{"formula": "Pb5 S2 Se3", "sg": "R-3m", "xc": "HISS+SOC", "theoretical minimum direct band gap [eV]": 0.352}
{"formula": "Ge1 O4 Zn2", "sg": "I-42m", "lab value": "Ge1 O4 Zn2 (R-3): refractive index 1.802 (at 589 nm, greatest principal value)", "xc": "r²SCAN+D3(BJ)-ATM", "lowest zone-center optical phonon frequency (negative if imaginary) [cm-1]": 139.4, "one-third of the trace of the high-frequency dielectric tensor": 3.352, "zero-frequency electronic refractive index (directional average)": 1.831, "refractive index difference ne − no": 0.014}